Calculated properties

a-In–Ga–Zn–O with cation ratio In:Ga:Zn = 5:1:6, O atom (neighbours Ga at 1.87 Å (which has 3 O), In at 2.23 Å (5 O), In at 2.29 Å (6 O), In at 2.32 Å (6 O); 2.68 Å from the defect) at an O vacancy (charge +1; the missing O was bonded to 2 In, 1 Ga and 1 Zn; nearest metals Ga at 1.8 Å, In at 2.0 Å, Zn at 2.4 Å, In at 2.7 Å and In at 3.6 Å) by HSE06 on r2SCAN geometries (remark: a learned potential made the glass; this form is never the stable one in HSE06) => s-projected atomic spin population (PAW sphere) 0.005 electrons, p component of the local spin magnetization in the PAW sphere 0.066 electrons
a-Al2O3 with an OH site density of 7.2 sites/nm², MoF6 adsorbed on a full inhibitor layer of (dimethylamino)trimethylsilane (bound by SiMe3(NMe2) + H* → SiC3H9* + C2H7N; 2.7 per nm²), 1.11 nm² cell by r2SCAN+rVV10 (remark: one patch of a glass that a learned potential made; the slab has a lower form) => nearest-neighbour distance from the molecule's F to surface H 1.86 Å, height of the precursor Mo atom above the topmost heavy atom of the undisturbed layer -1.1 Å, net charge of the adsorbed molecule by Bader charge analysis -0.15 e
Ga2O3 in the amorphous phase, O atom (neighbours Ga at 1.83 Å (which has 4 O), Ga at 1.84 Å (4 O), Ga at 1.90 Å (3 O); 2.99 Å from the defect) at an O vacancy holding one H (charge 0; as H on metal; the missing O was bonded to 4 Ga; nearest metals Ga at 1.6 Å, Ga at 2.0 Å, Ga at 2.2 Å, Ga at 2.2 Å and Ga at 3.3 Å) by DFT (r2SCAN) (remark: a learned potential made the glass; it may ionize in a larger cell; this form is never the stable one in HSE06) => s-projected atomic spin population (PAW sphere) 0.011 electrons, p component of the local spin magnetization in the PAW sphere 0.042 electrons
polar orthorhombic (Pca21) HfO2 with Fe on 12.5% of the cation sites and compensating vacancies on 3.12% of the O sites, stress-free, one quasi-random Hf28Fe4O62 cell by r2SCAN+rVV10 => effective coordination of Fe atoms 5.2, average bond length of Fe 2.005 Å, effective coordination of Hf atoms 6.5, average bond length of Hf 2.119 Å, effective coordination of O atoms 3.3, average bond length of O 2.106 Å
gas-phase reaction Ge(NMe2)2(OiPr)2 → Ge(NMe2)(OiPr)2 + NMe2 by ωB97M-V//PBE0-D3(BJ) (remark: not checked against measurements) => ΔH_diss(298 K) of the bond 313.6 kJ mol⁻¹, G(products) − G(reactants) at 298 K and 1 bar 251 kJ mol⁻¹, G(products) − G(reactants) at 500 K and 1 bar 207 kJ mol⁻¹, G(products) − G(reactants) at 700 K and 1 bar 164 kJ mol⁻¹
neutral Ti atom interacting with a neutral Ag atom in vacuum, lowest electronic state found, classical scattering by the repulsive part of the potential, by centre-of-mass energy by scalar-relativistic r2SCAN (remark: not checked against measurements) => momentum-transfer cross section at 100 eV 4.02 Å², momentum-transfer cross section at 300 eV 2.49 Å², momentum-transfer cross section at 1000 eV 1.38 Å², momentum-transfer cross section at 3000 eV 0.709 Å²
AlN(0001) with 0.75 ML NH2 and 0.25 ML NH3 on the top-layer Al atoms, band of the antisymmetric N-H stretch of weakly hydrogen-bonded NH2 bonded to Al (6 modes per cell), 1.0 nm² cell by DFT-PBEsol (remark: not checked against measurements; the slab has an unscreened polarization field) => I_IR per cell (E ⊥ surface) 0.9 km/mol
a-HfO2 with an OH site density of 6.7 sites/nm², full inhibitor layer of (tert-butyl)(dimethylamino)dimethylsilane (bound by SiMe2(tBu)(NMe2) + H* → SiC6H15* + C2H7N), 1.19 nm² cell, 1.7 molecules per nm² by ωB97M-V//r2SCAN+rVV10 (remark: r2SCAN+rVV10 missed its lab check on layers' densities and losses; one patch of a glass that a learned potential made; this layer may not form) => mean ΔE_r per molecule -1.23 eV, re-adsorption reaction energy of the least strongly bound molecule -1.36 eV
SiICH2CHCH2 adsorbed on Ni-terminated δ-Ni2Si(100) (axes b < a < c) by optB88-vdW//rev-vdW-DF2 (remark: the same calculation in rev-vdW-DF2 missed its lab check) => formation energy referenced to gas-phase CH4, SiH4, HI and H2 -0.15 eV
PF* → F* + P* on Ni/Si-terminated NiSi(111) by rev-vdW-DF2 (remark: this method missed its lab check) => forward activation barrier from the adsorbed reactant 0.42 eV
gas-phase ion-pair formation e⁻ + GaMe2(CH2SiMe3) → GaMe2⁺ + CH2SiMe3⁻ + e⁻ by ωB97M-V//ωB97X-D3(BJ) (remark: not checked against measurements) => 0 K thermochemical threshold energy 8.32 eV
a-SiO2 with an OH site density of 4.1 sites/nm², reaction Ru(tmm)(CO)3 → Ru(tmm)(CO)2* + CO (Ru(tmm)(CO)3 = tricarbonyl(trimethylenemethane)ruthenium) at a full inhibitor layer of CF3COOH (bound by CF3COOH + OH* → C2O2F3* + H2O; 3.4 per nm²), 1.45 nm² cell, gas at 10 Pa by transition-state theory on r2SCAN+rVV10 (remark: not checked against measurements; an unconfirmed saddle; one patch of a glass that a learned potential made; the separated products may be too high; the slab has a lower form; with estimated vibrations) => log10 of the net rate per site in s⁻¹ at 150 °C, ignoring competing reactions -21.6, log10 of the net rate per site in s⁻¹ at 250 °C, ignoring competing reactions -17.8, log10 of the net rate per site in s⁻¹ at 350 °C, ignoring competing reactions -15.2
amorphous Sc2O3, reaction Sc-O + H2O → Sc-OH + H-O of one molecule with one Sc-O bond, at one 2.11 Å bond picked for a low transition state and for a low product, with the attacked Sc bonded to 6 O, and the leaving O to 4 Sc at angles of 101°, 104° and 113° to the bond by PBE0-D3(BJ) on r2SCAN+rVV10 geometries (remark: the same calculation in r2SCAN+rVV10 missed its lab check on reaction energies; a learned potential made the glass; other bonds change too; the search is unsure in glasses with a metal; the attacked bond doesn't fully break) => reaction energy relative to the gas-phase molecule and the pristine glass (negative = exothermic) -0.93 eV
reaction Ru(Me-amd)* + H* → Ru* + HMe-amd* on Ru(10-15), HMe-amd: N,N'-dimethylacetamidine, Me-amd: N,N'-dimethylacetamidinate by harmonic transition-state theory on optB88-vdW//rev-vdW-DF2 (remark: the same calculation in rev-vdW-DF2 missed its lab check on barriers; the saddle is only one stage's, and another may be higher; DFT didn't follow the whole path) => log10 of the forward rate constant in site⁻¹ s⁻¹ at 200 °C and unit coverages -5.6, log10 of the forward rate constant in site⁻¹ s⁻¹ at 300 °C and unit coverages -2.6, log10 of the forward rate constant in site⁻¹ s⁻¹ at 400 °C and unit coverages -0.4, log₁₀(k_−1/s⁻¹), reverse step, per site with θ = 1 for each reacting adsorbate, T = 300 °C 2.2
SrCu2Sn2 (space group C2/m, monoclinic), r2SCAN structure, axes b < c < a by r2SCAN + spin-orbit coupling + Boltzmann transport with a constant mean free path (remark: not checked against measurements) => transverse orbital magnetoresistance Δρ/ρ at Bλ = 100 T nm (averaged over three axes) 1.1 %, transverse orbital magnetoresistance Δρ/ρ at Bλ = 1000 T nm (averaged over three axes) 35 %, orbital Δρ_∥/ρ_0 averaged over three axes at Bℓ = 100 T·nm 0.44 %, orbital Δρ_∥/ρ_0 averaged over three axes at Bℓ = 1000 T·nm 14 %
the aqueous equilibrium [CrF4(H2O)2]⁻ ⇌ [CrF4(OH)(H2O)]²⁻ + H⁺ by r2SCAN-D4/SMD//B3LYP-D4 with no outer waters and a literature proton hydration energy (remark: the same calculation in ωB97M-V/SMD missed its lab check; the method's mean absolute error on like measurements is 4.0 log units) => acidity constant pK_a at 25 °C 13.6